Computed values

formula  method  remark  step-edge exchange rate per path for adatom descent at 25 °C [s⁻¹]  step-edge exchange rate per path for adatom descent at 100 °C [s⁻¹]  step-edge exchange rate per path for adatom descent at 250 °C [s⁻¹]  step-edge exchange rate per path for adatom descent at 400 °C [s⁻¹]
a single Bi adatom at a close-packed step of Cu(100)  transition-state theory on RPBE with r²SCAN+rVV10's prefactor  the same calculation in r2SCAN+rVV10 missed its lab check on barriers; the prefactor is assumed, and may be tenfold off  4000  220000  2.1e+07  2.6e+08